When a hydroxyl's O at interstitial H (charge -1; with two electrons trapped on metals) in non-crystalline In–Ga–Zn oxide with [In]:[Ga]:[Zn] = 1:3:2 is calculated with LAK on r²SCAN geometries (remark: such values missed their lab check; a learned potential made the glass; some sites may ionize in a larger cell; some sites include a lasting rearrangement of the glass; most sites are probably less stable than at charge +1), the average absolute ¹⁷O quadrupole coupling constant C_Q for 33 sites is 6.06 MHz, the smallest magnitude of C_Q = e²qQ/h for ¹⁷O among 33 sites is 2.46 MHz, the highest absolute value of C_Q(¹⁷O) across 33 sites is 7.47 MHz, the site-to-site variation in the absolute ¹⁷O quadrupole coupling constant C_Q (1σ, 33 sites) is 1.11 MHz, the mean abs(C_Q) of ¹⁷O bonded to 1 Ga and 1 Zn (8 sites) is 6.60 MHz and the size of the quadrupole coupling C_Q of ¹⁷O, mean over the 7 sites where it's bonded to 1 In, 1 Ga and 1 Zn is 5.75 MHz.